crystal & space group & case & functional & remark & result \\
\hline
TiTe3 & P21/m & (100) surface & r2SCAN+rVV10 & - & work function 4.62 eV \\
cubic SnSi₂₃ & #223 & (211)-oriented surface & r2SCAN & - & surface energy γ 1.01 J m⁻² \\
orthorhombic Sc₄Bi₃Te & #65 & - & r2SCAN & - & modulus of rigidity 38 GPa; Young's modulus 96 GPa \\
monoclinic Li₄Ni₃Fe₃W₂O₁₆ & #8 & - & r2SCAN+U & - & modulus of rigidity 67 GPa; Young's modulus 172 GPa \\
orthorhombic Ag₂GeTeS₂ & #44 & - & r2SCAN+rVV10 & - & modulus of rigidity 12 GPa; Young's modulus 35 GPa \\
rhombohedral CdAlSbSe & #160 & (011̄5)-oriented surface & r2SCAN+rVV10 & may be polar & surface energy γ 0.77 J m⁻² \\
Mn4Fe2Ga3 & P-3m1 & (01-12) surface & r2SCAN & - & work function 4.19 eV \\
monoclinic Ir₈As₂₃Se & #6 & - & r2SCAN & - & modulus of rigidity 93 GPa; Young's modulus 229 GPa \\